Calculated properties

Formula & Space group & Case & Theory & Remark & Result \\
\hline
CoPS & No. 31 & - & r²SCAN & - & hole mass (harmonic mean over directions) 0.379 m_e \\
InAlGa2P2Sb2 & P1 & - & HSE & - & hole mass (harmonic mean over directions) 0.202 m_e \\
Cd$_2$SnSiP$_4$ & No. 82 & - & LDA & - & hole mass (harmonic mean over directions) 0.239 m_e \\
Cd$_2$Ge$_2$P$_3$As & No. 5 & - & WC & - & hole mass (harmonic mean over directions) 0.093 m_e \\
CuS2C2O6F6 & P-1 & - & r2SCAN+D4 & - & hole mass (harmonic mean over directions) 3.740 m_e; largest spin moment on one atom 0.757 μB \\
Sc$_2$AlB$_3$N$_6$ & No. 157 & - & vdW-DF3-opt2 & - & hole mass (harmonic mean over directions) 1.364 m_e \\
NaS & I4/mmm & - & GGA-PBEsol & doubtful & hole mass (harmonic mean over directions) 1.024 m_e \\
RbLiBr2 & Immm & - & vdW-DF3-opt2 & - & hole mass (harmonic mean over directions) 1.270 m_e \\
Mo$_5$Se$_8$Te$_2$ & No. 8 & - & LDA & - & hole mass (harmonic mean over directions) 0.993 m_e \\
Ga2PAs & Pmc21 & - & GGA-PBEsol & - & hole mass (harmonic mean over directions) 0.181 m_e; shear modulus (Hill average) 47.38 GPa; Young's modulus (Hill average) 118.0 GPa; Poisson's ratio (Hill average) 0.245; Vickers hardness (empirical estimate) 7.155 GPa; longitudinal speed of sound in a polycrystal 5.416 km/s \\
In5Ga3Te4Se4 & Cm & sheet, 1 layer & r2SCAN+D3(BJ) & - & hole mass (harmonic mean over directions) 0.804 m_e \\
HfZrW$_4$O$_{16}$ & No. 12 & - & r2SCAN+D3(BJ) & doubtful & hole mass (harmonic mean over directions) 3.703 m_e \\